DFT results

monoclinic F3H2NZn2 in C2, (100)-oriented surface
functional: DFT (r2SCAN)
specific surface energy: 0.33 J m⁻²

monoclinic AgAuO4Sc2 in P2/c, (12-3)-oriented surface
functional: r2SCAN+rVV10
specific surface energy: 1.28 J m⁻²

monoclinic Co5Ga in C2/m, (310)-oriented surface
functional: DFT (r2SCAN)
specific surface energy: 1.96 J m⁻²

Sr2HfGeO6 in I4/m, (103) surface
functional: DFT (r2SCAN)
specific surface energy: 1.34 J m⁻²

tetragonal Ga4Ir2RuSn in P-4n2, (113)-oriented surface
functional: DFT (r2SCAN)
specific surface energy: 1.57 J m⁻²

rhombohedral Br12CrZr6 in R-3, (31-42)-oriented surface, no spin
functional: DFT (r2SCAN)
specific surface energy: 0.10 J m⁻²

SbSeBr in Pnma, (101) surface
functional: r2SCAN+D4
specific surface energy: 0.16 J m⁻²

LaB2C2 in P4/mbm, (101) surface
functional: r2SCAN+rVV10
specific surface energy: 1.93 J m⁻²

NaYSiO4 in Pnma, (112) surface
functional: DFT (r2SCAN)
specific surface energy: 1.24 J m⁻²

HfZnGa5P7 in C222, (111) surface
functional: DFT (r2SCAN)
specific surface energy: 1.00 J m⁻²

trigonal MoO6Ta2 in P-31m, (0001)-oriented surface
functional: r2SCAN+U+rVV10
remark: may be polar
specific surface energy: 1.19 J m⁻²

monoclinic SSc6Se5 in C2/m, (131)-oriented surface
functional: DFT (r2SCAN)
specific surface energy: 0.59 J m⁻²